Calculated properties

LC-ωPBE-D3(BJ)/SMD//B3LYP-D4 predicts that Si–N bond cleavage in SiH3–NHSiH3 (cluster model of H-rich nitride or polysilazane) by HF in aqueous solution (3 extra explicit H2O, [etchant] = 1 M, associative pathway) (remark: this method missed its lab check; the change with temperature is unreliable; ωB97M-V's Si-N barriers are far below those from measured etch rates) has a log10 of the Eyring rate per bond in s⁻¹ (80 °C, 1 mol/L of etchant) of 3.2. ωB97M-V/C-PCM//B3LYP-D4 predicts that Si-C bond breaking in the Si(OH)3-CH2SiH3 model cluster for SiC or SiCO (etch species: HF2⁻, solvent: water) (6 extra explicit H2O, [etchant] = 1 M, associative pathway) (remark: this method missed its lab check; the change with temperature is unreliable) has a log10 of the Eyring rate per bond in s⁻¹ (80 °C, 1 mol/L of etchant) of -10.3. r2SCAN-D4/SMD//B3LYP-D4 gives the aqueous cleavage of the Sn-O bond of Sn(OH)3-OZn(OH)(H2O)2 (a cluster model of an oxide of In, Ga, Zn or Sn, such as IGZO or ITO) by OH⁻ (hydrolysis reaction, 3 additional explicit waters, etchant concentration 1 mol/L) (remark: this method missed its lab check; the change with temperature is unreliable; the metal has fewer neighbors than in many solids, so may react far more easily than its film; the metal may hold too few waters; ωB97M-V's barriers on metals are below measured ones; forms with a further bridge, which can be much lower, were left out) a log10 of the Eyring rate per bond in s⁻¹ (80 °C, 1 mol/L of etchant) of 4.6. PBE0-D3(BJ)/SMD//B3LYP-D4 predicts that H3O⁺-mediated Si–O bond hydrolysis in Si(OH)3–OSi(OH)3 (SiO2 cluster model) in aqueous solution (no further explicit waters, etchant at 1 mol/L, associative path) (remark: this method missed its lab check; the change with temperature is unreliable; with so few waters the separated reactants lie too high, so the etchant seems too reactive) has a log10 of the Eyring rate per bond in s⁻¹ (80 °C, 1 mol/L of etchant) of -1.5 and a log10 of the Eyring rate per bond in s⁻¹ (160 °C, 1 mol/L of etchant) of 1.3. ωB97M-V/C-PCM//B3LYP-D4 predicts that the aqueous oxidation of the Si-Si bond of Si(OH)3-SiH3 (a cluster model of silicon) by HO2⁻ (6 further explicit waters, etchant at 1 mol/L, multistep oxidation) (remark: this method missed its lab check; the change with temperature is unreliable) has a log10 of the Eyring rate per bond in s⁻¹ (80 °C, 1 mol/L of etchant) of 6.7. ωB97M-V/C-PCM//B3LYP-D4 predicts that the aqueous cleavage of the Si-Sb bond of SiH2(OH)-SbH2 (a cluster model of antimony-doped silicon) by OH⁻ (3 extra explicit H2O, [etchant] = 1 M, associative pathway) (remark: this method missed its lab check; the change with temperature is unreliable) has a log10 of the Eyring rate per bond in s⁻¹ (80 °C, 1 mol/L of etchant) of 5.0. LC-ωPBE-D3(BJ)/SMD//B3LYP-D4 predicts that Hf-O bond breaking by H3PO4(aq) in HfO2 modeled as a Hf(OH)3-OHf(OH)3 cluster (with 3 extra explicit water molecules and 1 M etchant, route where the new group first attaches to the metal) (remark: this method missed its lab check; the change with temperature is unreliable; a lower path may exist; the metal has fewer neighbors than in many solids, so may react far more easily than its film; the metal may hold too few waters; ωB97M-V's barriers on metals are below measured ones; forms with a further bridge, which can be much lower, were left out) has a log10 of the Eyring rate per bond in s⁻¹ (80 °C, 1 mol/L of etchant) of 5.4 and a log10 of the Eyring rate per bond in s⁻¹ (160 °C, 1 mol/L of etchant) of 6.9. DLPNO-CCSD(T)/CBS//B3LYP-D4 plus ωB97M-V/SMD solvation gives the aqueous cleavage of the Si-H bond of Si(OSiH3)3-H (a cluster model of silicon's native oxide) by water (3 further explicit waters, in pure water, associative path) (remark: this method missed its lab check; the change with temperature is unreliable) a log10 of the Eyring rate per bond in s⁻¹ (80 °C, in pure water) of -7.0 and a log10 of the Eyring rate per bond in s⁻¹ (160 °C, in pure water) of -5.1. LC-ωPBE-D3(BJ)/SMD//B3LYP-D4 predicts that the aqueous cleavage of the Si-H bond of Si(GeH3)(SiH3)(OH)-H (a cluster model of SiGe) by HF2⁻ (3 further explicit waters, etchant at 1 mol/L, associative path) (remark: this method missed its lab check; the change with temperature is unreliable) has a log10 of the Eyring rate per bond in s⁻¹ (80 °C, 1 mol/L of etchant) of 2.4. PBE0-D3(BJ)/SMD//B3LYP-D4 predicts that the aqueous cleavage of the Al-O bond of Al(OH)2(H2O)-OSi(OH)3 (a cluster model of a silicate of Al) by HF2⁻ with NH4⁺ (3 further explicit waters, etchant at 1 mol/L, its parts already together, a path on which the metal first binds the new group) (remark: this method missed its lab check; the change with temperature is unreliable; the metal has fewer neighbors than in many solids, so may react far more easily than its film; the metal may hold too few waters; ωB97M-V's barriers on metals are below measured ones; forms with a further bridge, which can be much lower, were left out) has a log10 of the Eyring rate per bond in s⁻¹ (80 °C, 1 mol/L of preassociated etchant) of 3.7. LC-ωPBE-D3(BJ)/SMD//B3LYP-D4 gives the aqueous cleavage of the Si-O bond of Si((CH2)3NH2)(OH)2-OSiH3 (a cluster model of a low-k film or a silane's monolayer) by OH⁻ (3 further explicit waters, etchant at 1 mol/L, associative path) (remark: this method missed its lab check; the change with temperature is unreliable) a log10 of the Eyring rate per bond in s⁻¹ (80 °C, 1 mol/L of etchant) of 1.5. PBE0-D3(BJ)/SMD//B3LYP-D4 predicts that Si-H bond breaking by aqueous OH⁻ etchant on silicon (Si(SiH3)F2-H cluster model) (3 extra explicit H2O, [etchant] = 1 M, associative pathway) (remark: this method missed its lab check; the change with temperature is unreliable) has a log10 of the Eyring rate per bond in s⁻¹ (80 °C, 1 mol/L of etchant) of 3.5. LC-ωPBE-D3(BJ)/SMD//B3LYP-D4 predicts that B–O bond cleavage in BF2-OSi(OH)3 (a borosilicate glass cluster model) by OH⁻ in aqueous solution (3 extra explicit H2O, [etchant] = 1 M, associative pathway) (remark: this method missed its lab check; the change with temperature is unreliable; rough, as its top isn't a saddle) has a log10 of the Eyring rate per bond in s⁻¹ (80 °C, 1 mol/L of etchant) of -1.3. LC-ωPBE-D3(BJ)/SMD//B3LYP-D4 predicts that the aqueous cleavage of the In-O bond of In(OH)2(H2O)-OSn(OH)3 (a cluster model of an oxide of In, Ga, Zn or Sn, such as IGZO or ITO) by H3PO4 (with 3 extra explicit water molecules and 1 M etchant, route where the new group first attaches to the metal) (remark: this method missed its lab check; the change with temperature is unreliable; the metal has fewer neighbors than in many solids, so may react far more easily than its film; the metal may hold too few waters; ωB97M-V's barriers on metals are below measured ones; forms with a further bridge, which can be much lower, were left out) has a log10 of the Eyring rate per bond in s⁻¹ (80 °C, 1 mol/L of etchant) of 6.2 and a log10 of the Eyring rate per bond in s⁻¹ (160 °C, 1 mol/L of etchant) of 7.4. r2SCAN-D4/SMD//B3LYP-D4 gives Ga(OH)2(H2O)–AsH2 + H2O (aqueous Ga–As cleavage assisted by NH3, GaAs cluster model) (hydrolysis reaction, 3 additional explicit waters, etchant concentration 1 mol/L) (remark: this method missed its lab check; the change with temperature is unreliable; the metal has fewer neighbors than in many solids, so may react far more easily than its film; the metal may hold too few waters; ωB97M-V's barriers on metals are below measured ones) a log10 of the Eyring rate per bond in s⁻¹ (80 °C, 1 mol/L of etchant) of 0.9. r2SCAN-D4/SMD//B3LYP-D4 gives the Si–Ge oxidation reaction between HO2⁻ and the Si(GeH3)2F–GeH3 molecular cluster model of SiGe in aqueous solution (stepwise oxidation mechanism, 3 additional explicit waters, etchant concentration 1 mol/L) (remark: this method missed its lab check; the change with temperature is unreliable; rough, as its top isn't a saddle; ωB97M-V's barriers for Ge and SiGe are far above those from measured etch rates) a log10 of the Eyring rate per bond in s⁻¹ (80 °C, 1 mol/L of etchant) of 6.5. PBE0-D3(BJ)/SMD//B3LYP-D4 gives the hydrolysis of the Si-Si bond in Si(OH)2F-SiH3 (a cluster model of silicon) in aqueous solution (associative mechanism, in pure water, 3 extra water molecules treated explicitly) (remark: this method missed its lab check; the change with temperature is unreliable) a log10 of the Eyring rate per bond in s⁻¹ (80 °C, in pure water) of -0.5 and a log10 of the Eyring rate per bond in s⁻¹ (160 °C, in pure water) of 0.4. PBE0-D3(BJ)/SMD//B3LYP-D4 predicts that the aqueous cleavage of the Si-O bond of Si(OSiH3)2(SiH3)-OSiH3 (a cluster model of silicon's native oxide) by water (helped by H3PO4) (3 additional explicit water molecules, 1 M etchant, direct pathway without adduct formation) (remark: this method missed its lab check; the change with temperature is unreliable) has a log10 of the Eyring rate per bond in s⁻¹ (80 °C, 1 mol/L of etchant) of -3.2 and a log10 of the Eyring rate per bond in s⁻¹ (160 °C, 1 mol/L of etchant) of -2.3. ωB97M-V/C-PCM//B3LYP-D4 predicts that the aqueous cleavage of the Si-H bond of Si(SiH3)3-H (a cluster model of silicon) by water (helped by ethylenediamine) (3 further explicit waters, etchant at 1 mol/L, associative path) (remark: this method missed its lab check; the change with temperature is unreliable) has a log10 of the Eyring rate per bond in s⁻¹ (80 °C, 1 mol/L of etchant) of -2.1. ωB97M-V/C-PCM//B3LYP-D4 predicts that the hydrolysis of the Si–O bond of Si(CH3)(OH)2-OSiH3 (a low-k organosilicate cluster model) in aqueous solution (associative mechanism, in pure water, 3 extra water molecules treated explicitly) (remark: this method missed its lab check; the change with temperature is unreliable) has a log10 of the Eyring rate per bond in s⁻¹ (80 °C, in pure water) of -5.5 and a log10 of the Eyring rate per bond in s⁻¹ (160 °C, in pure water) of -3.9. ωB97M-V/C-PCM//B3LYP-D4 gives the hydrolysis of the Ge-Ge bond in Ge(GeH3)(OH)2-GeH3 (a cluster model of germanium) in aqueous solution (associative mechanism, in pure water, 3 extra water molecules treated explicitly) (remark: this method missed its lab check; the change with temperature is unreliable; ωB97M-V's barriers for Ge and SiGe are far above those from measured etch rates) a log10 of the Eyring rate per bond in s⁻¹ (80 °C, in pure water) of -9.2 and a log10 of the Eyring rate per bond in s⁻¹ (160 °C, in pure water) of -6.7. r2SCAN-D4/SMD//B3LYP-D4 predicts that the aqueous cleavage of the Si-O bond of Si(OSiH3)2(OH)-OSiH3 (a cluster model of SiO2) by HF (3 further explicit waters, etchant at 1 mol/L, associative path) (remark: this method missed its lab check; the change with temperature is unreliable) has a log10 of the Eyring rate per bond in s⁻¹ (80 °C, 1 mol/L of etchant) of 3.5. ωB97M-V/C-PCM//B3LYP-D4 predicts that neutral aqueous hydrolysis of GeF3–SnH3 (a cluster mimicking GeSn) at the Ge–Sn bond (associative mechanism, in pure water, 3 extra water molecules treated explicitly) (remark: this method missed its lab check; the change with temperature is unreliable) has a log10 of the Eyring rate per bond in s⁻¹ (80 °C, in pure water) of -14.7 and a log10 of the Eyring rate per bond in s⁻¹ (160 °C, in pure water) of -11.3. r2SCAN-D4/SMD//B3LYP-D4 predicts that Si nitride Si-N bond cleavage by HF + H3O⁺ (Si(NH2)3-NHSiF3 cluster, water as solvent) (3 more waters included explicitly, 1 mol dm⁻³ etchant with its components already associated, proceeds associatively) (remark: this method missed its lab check; the change with temperature is unreliable; probably overstates the barrier, as another protonated group would leave first; ωB97M-V's Si-N barriers are far below those from measured etch rates) has a log10 of the Eyring rate per bond in s⁻¹ (80 °C, 1 mol/L of preassociated etchant) of 1.5. LC-ωPBE-D3(BJ)/SMD//B3LYP-D4 gives Ga-N bond breaking by HCl(aq) in GaN modeled as a Ga(OH)2(H2O)-NHGa(OH)2(H2O) cluster (microsolvated by 3 additional H2O, c(preassociated etchant) = 1 mol/L, entering ligand first adds to the metal center) (remark: this method missed its lab check; the change with temperature is unreliable; the metal has fewer neighbors than in many solids, so may react far more easily than its film; the metal may hold too few waters; ωB97M-V's barriers on metals are below measured ones; forms with a further bridge, which can be much lower, were left out) a log10 of the Eyring rate per bond in s⁻¹ (80 °C, 1 mol/L of preassociated etchant) of 3.6. ωB97M-V/C-PCM//B3LYP-D4 predicts that Si-Ge bond breaking by HF2⁻(aq) in SiGe modeled as a SiH3-GeH3 cluster (3 extra explicit H2O, [etchant] = 1 M, associative pathway) (remark: this method missed its lab check; the change with temperature is unreliable; ωB97M-V's barriers for Ge and SiGe are far above those from measured etch rates) has a log10 of the Eyring rate per bond in s⁻¹ (80 °C, 1 mol/L of etchant) of -0.5. LC-ωPBE-D3(BJ)/SMD//B3LYP-D4 predicts that the aqueous cleavage of the Si-Si bond of SiH2-SiH2 in the ring SiH2(SiH2)3 (a cluster model of amorphous silicon) by HF (3 extra explicit H2O, [etchant] = 1 M, associative pathway) (remark: this method missed its lab check; the change with temperature is unreliable) has a log10 of the Eyring rate per bond in s⁻¹ (80 °C, 1 mol/L of etchant) of -0.6. PBE0-D3(BJ)/SMD//B3LYP-D4 predicts that the oxidation of the Si-Sn bond in the SiGeSn cluster model SiF3-SnH3 by aqueous peracetic acid (stepwise oxidation mechanism, 3 additional explicit waters, etchant concentration 1 mol/L) (remark: this method missed its lab check; the change with temperature is unreliable) has a log10 of the Eyring rate per bond in s⁻¹ (80 °C, 1 mol/L of etchant) of 6.2. r2SCAN-D4/SMD//B3LYP-D4 gives the aqueous cleavage of the Si-O bond of Si(OSi(OH)3)(OH)2-OSi(OH)3 (a cluster model of SiO2) by H3PO4 (3 extra explicit H2O, [etchant] = 1 M, associative pathway) (remark: this method missed its lab check; the change with temperature is unreliable) a log10 of the Eyring rate per bond in s⁻¹ (80 °C, 1 mol/L of etchant) of 2.8 and a log10 of the Eyring rate per bond in s⁻¹ (160 °C, 1 mol/L of etchant) of 2.4. PBE0-D3(BJ)/SMD//B3LYP-D4 predicts that the aqueous-phase reaction in which HO2⁻ oxidizes the Ge-Ge bond of the germanium model cluster GeF3-GeH3 (stepwise oxidation mechanism, 3 additional explicit waters, etchant concentration 1 mol/L) (remark: this method missed its lab check; the change with temperature is unreliable; ωB97M-V's barriers for Ge and SiGe are far above those from measured etch rates) has a log10 of the Eyring rate per bond in s⁻¹ (80 °C, 1 mol/L of etchant) of 0.3. ωB97M-V/C-PCM//B3LYP-D4 predicts that Si-O bond breaking by HF2⁻(aq) in SiO2 modeled as a Si(OSiH3)(OH)2-OSiH3 cluster (3 extra explicit H2O, [etchant] = 1 M, associative pathway) (remark: this method missed its lab check; the change with temperature is unreliable) has a log10 of the Eyring rate per bond in s⁻¹ (80 °C, 1 mol/L of etchant) of 3.6. r2SCAN-D4/SMD//B3LYP-D4 predicts that F⁻-induced Si–C bond scission in SiF3–CH3 (low-k SiCOH cluster model) in aqueous solution (2 extra explicit H2O, [etchant] = 1 M, associative pathway) (remark: this method missed its lab check; the change with temperature is unreliable) has a log10 of the Eyring rate per bond in s⁻¹ (80 °C, 1 mol/L of etchant) of -4.5.